methylated amorphous SiO2 (a model of SiOCH), with 2.8 Si-CH3 and 1.4 OH per nm², carrying the product of O-H* + CoCp(CO)2 → O-Co(CO)2* + CpH, reaction Co(CO)2* + H2 → CoH(CO)2* + H* (with that H on an atom that held the fragment), 1.45 nm² cell
functional: r2SCAN+rVV10
remark: one patch of a glass that a learned potential made; the slab may have a lower form
dTS(H–O) of the bond formed in the reaction: 1.26 Å
dTS(Co–H) of the bond formed in the reaction: 1.60 Å
transition-state distance of the cleaved H-H bond: 1.03 Å
lower limit on the imaginary-mode wavenumber at the TS: 1016 cm^-1

amorphous Al2O3 with 7.2 OH per nm², carrying the product of O-H* + Ru(acac)2(CO)2 → O-Ru(acac)(CO)2* + Hacac, reaction Ru(acac)(CO)2* + H2 → RuH(CO)2* + Hacac, 2.22 nm² cell
functional: r2SCAN+rVV10
remark: one patch of a glass that a learned potential made; the slab has a lower form
dTS(H–O) of the bond formed in the reaction: 1.25 Å
dTS(Ru–H) of the bond formed in the reaction: 1.70 Å
transition-state distance of the cleaved H-H bond: 1.11 Å
shorter of the two scissile ruthenium–oxygen bond distances at the transition state: 2.13 Å
longer of the two scissile Ru–O bond lengths in the TS geometry: 2.30 Å
lower limit on the imaginary-mode wavenumber at the TS: 1109 cm^-1